First-principles data

Task: estimate the LAK on r2SCAN geometries result for an In atom (bonded to 4 O; to 5 O without the defect; 2.49 Å from the defect) at an O vacancy (charge 0; the missing O was bonded to 4 In; nearest metals In at 2.0 Å, In at 2.1 Å, In at 2.5 Å, In at 2.5 Å and Ga at 3.5 Å) in InGaZnO4 in a low-density amorphous state at 5.53 g/cm³ (remark: such values missed their lab check, which had only other elements; a learned potential made the glass).
Answer: ¹¹⁵In NQCC (C_Q) 277 MHz

Q: What does LAK on r2SCAN geometries give for an In atom (bonded to 6 O at 2.14 to 2.32 Å) in a-InGaZnO (In:Ga:Zn = 3:1:2) (defect-free, melt-quenched sample 6) (remark: such values missed their lab check, which had only other elements; a learned potential made the glass)?
A: The ¹¹⁵In NQCC (C_Q) is -128 MHz.

Q: What does r2SCAN give for an In atom (bonded to 6 O; 2.79 Å from the defect) at interstitial H (charge +1; as a hydroxyl; nearest metals In at 2.6 Å, In at 2.7 Å, In at 2.8 Å, Ga at 2.9 Å and In at 3.5 Å) in a-In-Ga-O (cation ratio In:Ga = 3:1) (remark: such values missed their lab check, which had only other elements; a learned potential made the glass)?
A: The ¹¹⁵In NQCC (C_Q) is -182 MHz and the ηQ is 0.76.

Task: estimate the HSE06 on r2SCAN geometries result for an In atom (neighbours O at 2.03, 2.05, 2.06 and 2.12 Å; nearest metal In at 3.33 Å; 2.32 Å from the defect) at an O vacancy (charge +2; the missing O was bonded to 4 In; nearest metals In at 2.2 Å, In at 2.3 Å, In at 2.3 Å, In at 2.7 Å and In at 3.6 Å) in amorphous In2O3 (remark: such values missed their lab check, which had only other elements; a learned potential made the glass; includes a lasting rearrangement of the glass).
Answer: ¹¹⁵In NQCC (C_Q) 175 MHz and ηQ 0.24